DFT results

Crystal	Space group	Functional	Remark	Result
In4Sb2S9	P-3c1	r²SCAN + spin-orbit coupling	The undoped crystal's own electrons and holes change the coefficient by 10 μV/K or more up to 10¹⁸ per cm³ at 900 K, and the second set's often at heavier doping and lower temperature too. Those values hang on the gap, and on giving electrons and holes the same relaxation time. r2SCAN usually makes a gap too narrow. HSE06 gives these bands a gap of 1.43 eV	thermopower S (undoped, a direction, 600 K) -582 uV/K; thermopower S (undoped, a direction, 900 K) -432 uV/K; Seebeck tensor component Scc at 900 K without doping -13 uV/K
Al2Fe3Si3	P-1	r²SCAN + spin-orbit coupling	The undoped crystal's own electrons and holes change the coefficient by 10 μV/K or more up to 10¹⁹ per cm³ at 600 K and up to 10²⁰ at 900 K, and the second set's often at heavier doping and lower temperature too. Those values hang on the gap, and on giving electrons and holes the same relaxation time	Seebeck coefficient α without doping (third most conductive axis, T = 300 K) 114 uV/K
Al2AuAgO4	P-6m2	r²SCAN + spin-orbit coupling	The undoped crystal's own electrons and holes change the coefficient by 10 μV/K or more up to 10¹⁸ per cm³ at 600 K and up to 10¹⁹ at 900 K, and the second set's often at heavier doping and lower temperature too. Those values hang on the gap, and on giving electrons and holes the same relaxation time. r2SCAN usually makes a gap too narrow. HSE06 gives these bands a gap of 1.36 eV	Seebeck coefficient α at room temperature without doping 57 uV/K
bismuth oxysulfide	Pnnm	HSE06 + spin-orbit coupling	-	Seebeck coefficient α at 600 K without doping -623 uV/K
ordered Mg0.2Zn0.8Te	P3m1	r²SCAN + spin-orbit coupling	-	Seebeck tensor component Scc at 900 K without doping -795 uV/K
Mo2WS6	P3m1	HSE06 + spin-orbit coupling	-	Seebeck tensor component Scc at 900 K without doping 328 uV/K
AgYSe2	P-421m	HSE06 + spin-orbit coupling	-	Seebeck coefficient α at 900 K without doping -123 uV/K
rhombohedral antimony selenide	-	r²SCAN + spin-orbit coupling	The undoped crystal's own electrons and holes change the coefficient by 10 μV/K or more up to 10¹⁸ per cm³ at 300 K, up to 10¹⁹ at 600 K and up to 10²⁰ at 900 K, and the second set's often at heavier doping and lower temperature too. Those values hang on the gap, and on giving electrons and holes the same relaxation time. r2SCAN usually makes a gap too narrow. HSE06 gives these bands a gap of 0.19 eV	thermopower S (undoped, a direction, 600 K) -32 uV/K; thermopower S (undoped, a direction, 900 K) -15 uV/K
CuYCaSeS2	Cmcm	HSE06 + spin-orbit coupling	-	Seebeck coefficient α at 900 K without doping -283 uV/K
BaSr3Sn2	Pmc21	r²SCAN + spin-orbit coupling	The undoped crystal's own electrons and holes change the coefficient by 10 μV/K or more up to 10¹⁹ per cm³ at 600 K and up to 10²⁰ at 900 K, and the second set's often at heavier doping and lower temperature too. Those values, of which some even have their sign reversed, hang on the gap, and on giving electrons and holes the same relaxation time. r2SCAN usually makes a gap too narrow	Seebeck tensor component Scc at 900 K without doping -85 uV/K
CdCa2As2	Cmc21	r²SCAN + spin-orbit coupling	-	Seebeck coefficient α at 600 K without doping -431 uV/K
InBiS2	C2/c	r²SCAN + spin-orbit coupling	The undoped crystal's own electrons and holes change the coefficient by 10 μV/K or more up to 10²¹ per cm³ at 300 K, up to 10²¹ at 600 K and up to 10²¹ at 900 K, and the second set's often at heavier doping and lower temperature too. Those values, of which some even have their sign reversed, hang on the overlap, and on giving electrons and holes the same relaxation time. r2SCAN can close a real gap. HSE06 gives these bands no gap	Seebeck coefficient α at room temperature without doping -1 uV/K
SnAgAsTe3	P21/m	r²SCAN + spin-orbit coupling	The undoped crystal's own electrons and holes change the coefficient by 10 μV/K or more up to 10¹⁹ per cm³ at 600 K and up to 10²⁰ at 900 K, and the second set's often at heavier doping and lower temperature too. Those values, of which some even have their sign reversed, hang on the gap, and on giving electrons and holes the same relaxation time. r2SCAN usually makes a gap too narrow. HSE06 gives these bands a gap of 0.53 eV	Seebeck coefficient α at 600 K without doping -89 uV/K; Seebeck coefficient α at 900 K without doping -92 uV/K
InBiO4	P2/c	HSE06 + spin-orbit coupling	-	intrinsic thermopower along the most conductive direction at 900 K -570 uV/K; undoped Seebeck coefficient along the second-best conducting direction at 900 K -542 uV/K; Seebeck coefficient α without doping (third most conductive axis, T = 900 K) -528 uV/K
NbRhSr4O8	Cmmm	r²SCAN + spin-orbit coupling	-	intrinsic Seebeck coefficient along the b axis at 900 K 1261 uV/K; Seebeck tensor component Scc at 900 K without doping -858 uV/K
CaP2	P21/c	r²SCAN + spin-orbit coupling	The undoped crystal's own electrons and holes change the coefficient by 10 μV/K or more up to 10¹⁸ per cm³ at 900 K, and the second set's often at heavier doping and lower temperature too. Those values hang on the gap, and on giving electrons and holes the same relaxation time. r2SCAN usually makes a gap too narrow. HSE06 gives these bands a gap of 1.52 eV	Seebeck coefficient α at 600 K without doping 72 uV/K; Seebeck coefficient α at 900 K without doping 22 uV/K